* La2CuZnSi2 in P-6m2: GGA-PBEsol C<sub>33</sub> 105.0 GPa, C<sub>44</sub> 49.17 GPa, ħω_p (directional average) 2.698 eV, free-carrier plasma energy in the ab plane 3.147 eV, orientation-averaged ρλ product 17.47 10⁻¹⁶ Ω m², basal-plane ρλ 13.46 10⁻¹⁶ Ω m²
* TaNb<sub>3</sub>CN<sub>3</sub> in P3m1, #156: GGA-PBEsol C<sub>33</sub> 501.2 GPa, C<sub>44</sub> 36.52 GPa, Poisson's ratio ν<sub>H</sub> in the Hill approximation 0.392, longitudinal wave velocity of the polycrystalline aggregate 6.176 km s⁻¹, polycrystalline transverse sound velocity 2.606 km s⁻¹, Debye temperature (elastic) 372.8 K
* CsScCdCl6 in P312: DFT-LDA C<sub>33</sub> 18.78 GPa, C<sub>44</sub> 8.77 GPa, Poisson's ratio ν<sub>H</sub> in the Hill approximation 0.364, longitudinal wave velocity of the polycrystalline aggregate 3.083 km s⁻¹, polycrystalline transverse sound velocity 1.427 km s⁻¹, Debye temperature (elastic) 152.4 K
* Ca<sub>2</sub>HgCuP<sub>2</sub> in P-6m2, #187: GGA-PBEsol C<sub>33</sub> 69.84 GPa, C<sub>44</sub> 25.20 GPa, Poisson's ratio ν<sub>H</sub> in the Hill approximation 0.318, longitudinal wave velocity of the polycrystalline aggregate 4.285 km s⁻¹, polycrystalline transverse sound velocity 2.213 km s⁻¹, Debye temperature (elastic) 270.7 K
* Ba<sub>2</sub>NbO<sub>4</sub> in I4/mmm, #139: GGA-PBEsol C<sub>33</sub> 206.7 GPa, C<sub>44</sub> 40.50 GPa, Poisson's ratio ν<sub>H</sub> in the Hill approximation 0.305, longitudinal wave velocity of the polycrystalline aggregate 5.553 km s⁻¹, polycrystalline transverse sound velocity 2.940 km s⁻¹, Debye temperature (elastic) 390.9 K
* TiNi<sub>6</sub>P<sub>4</sub> in P-6m2, #187: GGA-PBEsol C<sub>33</sub> 269.0 GPa, C<sub>44</sub> 53.39 GPa, Poisson's ratio ν<sub>H</sub> in the Hill approximation 0.393, longitudinal wave velocity of the polycrystalline aggregate 6.293 km s⁻¹, polycrystalline transverse sound velocity 2.646 km s⁻¹, Debye temperature (elastic) 396.1 K
* Nb<sub>4</sub>InZnC<sub>2</sub> in P-6m2, #187: GGA-PBEsol C<sub>33</sub> 270.7 GPa, C<sub>44</sub> 108.2 GPa, Poisson's ratio ν<sub>H</sub> in the Hill approximation 0.244, longitudinal wave velocity of the polycrystalline aggregate 6.277 km s⁻¹, polycrystalline transverse sound velocity 3.651 km s⁻¹, Debye temperature (elastic) 490.4 K
* BaAgP in P6<sub>3</sub>/mmc, #194: r²SCAN C<sub>33</sub> 81.81 GPa, C<sub>44</sub> 31.97 GPa, Poisson's ratio ν<sub>H</sub> in the Hill approximation 0.237, longitudinal wave velocity of the polycrystalline aggregate 4.218 km s⁻¹, polycrystalline transverse sound velocity 2.476 km s⁻¹, Debye temperature (elastic) 275.4 K
* ScAl<sub>2</sub>N<sub>3</sub> in I-4m2, #119: WC C<sub>33</sub> 240.8 GPa, C<sub>44</sub> 78.39 GPa, Poisson's ratio ν<sub>H</sub> in the Hill approximation 0.330, longitudinal wave velocity of the polycrystalline aggregate 8.965 km s⁻¹, polycrystalline transverse sound velocity 4.518 km s⁻¹, Debye temperature (elastic) 663.6 K
* SrAg<sub>2</sub>GaGe in I4mm, #107: GGA-PBEsol C<sub>33</sub> 108.0 GPa, C<sub>44</sub> 30.79 GPa, ħω_p (directional average) 5.480 eV, free-carrier plasma energy in the ab plane 4.749 eV, free-carrier plasma energy in the c direction 6.707 eV, orientation-averaged ρλ product 13.76 10⁻¹⁶ Ω m²
* InSc<sub>3</sub>O<sub>6</sub> in R-3, #148: GGA-PBEsol C<sub>33</sub> 197.0 GPa, C<sub>44</sub> 60.18 GPa, Poisson's ratio ν<sub>H</sub> in the Hill approximation 0.288, longitudinal wave velocity of the polycrystalline aggregate 7.269 km s⁻¹, polycrystalline transverse sound velocity 3.963 km s⁻¹, Debye temperature (elastic) 566.4 K
* Li<sub>4</sub>NBr in R-3m, #166: GGA-PBEsol C<sub>33</sub> 73.94 GPa, C<sub>44</sub> 26.94 GPa, Poisson's ratio ν<sub>H</sub> in the Hill approximation 0.215, longitudinal wave velocity of the polycrystalline aggregate 5.583 km s⁻¹, polycrystalline transverse sound velocity 3.363 km s⁻¹, Debye temperature (elastic) 466.0 K
* NaAsF6 in R-3: GGA-PBEsol C<sub>33</sub> 21.74 GPa, C<sub>44</sub> 13.58 GPa, Poisson's ratio ν<sub>H</sub> in the Hill approximation 0.118, longitudinal wave velocity of the polycrystalline aggregate 2.422 km s⁻¹, polycrystalline transverse sound velocity 1.594 km s⁻¹, Debye temperature (elastic) 211.2 K
* CuInGa4Te8 in P-42m: GGA-PBEsol C<sub>33</sub> 49.22 GPa, C<sub>44</sub> 22.57 GPa, Poisson's ratio ν<sub>H</sub> in the Hill approximation 0.270, longitudinal wave velocity of the polycrystalline aggregate 3.210 km s⁻¹, polycrystalline transverse sound velocity 1.802 km s⁻¹, Debye temperature (elastic) 192.0 K
* Cu<sub>2</sub>CoBr<sub>4</sub> in I-42m, #121: GGA-PBEsol C<sub>33</sub> 34.07 GPa, C<sub>44</sub> 17.54 GPa, highest spin moment of any atom 2.244 Bohr magnetons, Poisson's ratio ν<sub>H</sub> in the Hill approximation 0.296, longitudinal wave velocity of the polycrystalline aggregate 2.847 km s⁻¹, polycrystalline transverse sound velocity 1.534 km s⁻¹
* Pb<sub>3</sub>Si<sub>2</sub> in R-3m, #166: DFT-LDA C<sub>33</sub> 93.20 GPa, C<sub>44</sub> 22.97 GPa, Poisson's ratio ν<sub>H</sub> in the Hill approximation 0.272, longitudinal wave velocity of the polycrystalline aggregate 3.297 km s⁻¹, polycrystalline transverse sound velocity 1.846 km s⁻¹, Debye temperature (elastic) 198.1 K
* CsBeP in P-6m2: GGA-PBEsol C<sub>33</sub> 93.31 GPa, C<sub>44</sub> 19.08 GPa, Poisson's ratio ν<sub>H</sub> in the Hill approximation 0.214, longitudinal wave velocity of the polycrystalline aggregate 4.634 km s⁻¹, polycrystalline transverse sound velocity 2.795 km s⁻¹, Debye temperature (elastic) 321.9 K
* Na2TlPS4 in I-42m: GGA-PBEsol C<sub>33</sub> 34.27 GPa, C<sub>44</sub> 4.95 GPa, Poisson's ratio ν<sub>H</sub> in the Hill approximation 0.369, longitudinal wave velocity of the polycrystalline aggregate 3.233 km s⁻¹, polycrystalline transverse sound velocity 1.471 km s⁻¹, Debye temperature (elastic) 170.7 K
* NbMo<sub>4</sub> in R-3m, #166: HSE C<sub>33</sub> 404.5 GPa, C<sub>44</sub> 147.0 GPa, Poisson's ratio ν<sub>H</sub> in the Hill approximation 0.300, longitudinal wave velocity of the polycrystalline aggregate 6.583 km s⁻¹, polycrystalline transverse sound velocity 3.515 km s⁻¹, Debye temperature (elastic) 465.9 K; vs experimental value: Nb0.2Mo0.8 (alloy, bcc, Im-3m): Debye temperature 461 K (calorimetric)
* ordered Ba<sub>0.5</sub>Sr<sub>0.5</sub>Cl<sub>2</sub> in R-3m, #166: GGA-PBEsol C<sub>33</sub> 50.26 GPa, C<sub>44</sub> 17.65 GPa, Poisson's ratio ν<sub>H</sub> in the Hill approximation 0.331, longitudinal wave velocity of the polycrystalline aggregate 3.947 km s⁻¹, polycrystalline transverse sound velocity 1.982 km s⁻¹, Debye temperature (elastic) 214.3 K
* TiNiSi<sub>4</sub> in R-3m, #166: GGA-PBEsol C<sub>33</sub> 299.3 GPa, C<sub>44</sub> 107.9 GPa, Poisson's ratio ν<sub>H</sub> in the Hill approximation 0.260, longitudinal wave velocity of the polycrystalline aggregate 7.712 km s⁻¹, polycrystalline transverse sound velocity 4.390 km s⁻¹, Debye temperature (elastic) 596.5 K
* Al4AsS3 in I4/mmm: GGA-PBEsol C<sub>33</sub> 165.8 GPa, C<sub>44</sub> 27.00 GPa, largest normal-mode wavenumber at the simulation cell's Brillouin-zone center 289.6 cm⁻¹, Poisson's ratio ν<sub>H</sub> in the Hill approximation 0.309, longitudinal wave velocity of the polycrystalline aggregate 6.307 km s⁻¹, polycrystalline transverse sound velocity 3.313 km s⁻¹
* CaTlO<sub>6</sub>Br in P312, #149: GGA-PBEsol C<sub>33</sub> 100.4 GPa, C<sub>44</sub> 28.98 GPa, Poisson's ratio ν<sub>H</sub> in the Hill approximation 0.326, longitudinal wave velocity of the polycrystalline aggregate 4.829 km s⁻¹, polycrystalline transverse sound velocity 2.453 km s⁻¹, Debye temperature (elastic) 344.6 K
* ZrVGa in I4/mmm: HSE C<sub>33</sub> 273.4 GPa, C<sub>44</sub> 102.0 GPa, Poisson's ratio ν<sub>H</sub> in the Hill approximation 0.284